Simulation summary

formula	symmetry	functional	ΔH_f [eV atom⁻¹]	experiment
orthorhombic Au4HgIn3	Pmm2	r2SCAN+rVV10	-0.19	-
monoclinic KScGe2O6	C2/c	DFT (r2SCAN)	-2.43	-
BiSbTeSe2	R3m	r2SCAN+rVV10	-0.29	-
brannerite-type CuV2O6	C2/m	r2SCAN+U	-1.99	-
tetragonal Hg4Te2SeS	I-42m	r2SCAN+rVV10	-0.17	-
K2Ga2Sb2O7	P-3	DFT (r2SCAN)	-1.85	-
orthorhombic Hf3Nb2B6	Cmmm	DFT (r2SCAN)	-0.89	-
hexagonal LiTi2N	P6_3/mmc	DFT (r2SCAN)	-0.88	-
orthorhombic ZrGe	Cmcm	DFT (r2SCAN)	-0.86	-
cubic KAg3S2	Fd-3m	r2SCAN+rVV10	-0.47	-
monoclinic Au2SbS2	C2/m	DFT (r2SCAN)	-0.18	-
monoclinic In5Bi2Te	Cm	r2SCAN+rVV10	-0.08	-
hexagonal ScRh6SiP3	P-6	DFT (r2SCAN)	-0.99	-
cubic Co5Al8	I-43m	DFT (r2SCAN)	-0.29	-
monoclinic Y2Hf2N3	C2/m	DFT (r2SCAN)	-1.67	-
orthorhombic Sc3HfN4	Cmmm	DFT (r2SCAN)	-2.18	-
orthorhombic CaGe2O3	Pnma	r2SCAN+rVV10	-1.96	-
hexagonal CaGa2P2	P6_3/mmc	rev-vdW-DF2	-0.72	-
rhombohedral Y2AgZn16	R3m	DFT (r2SCAN)	-0.28	-
cubic Fe9Co7	Pm-3m	DFT (r2SCAN)	-0.21	-
orthorhombic SnO	Cmcm	r2SCAN+rVV10	-1.23	SnO (P4/nmm): formation enthalpy = -280.7 kJ/mol (298 K)
La4CoNi	Pmc21	DFT (r2SCAN)	-0.12	-
monoclinic GaV3O8	Cm	r2SCAN+U	-2.33	-
hexagonal Mg14AlBi	P-6m2	DFT (r2SCAN)	-0.01	-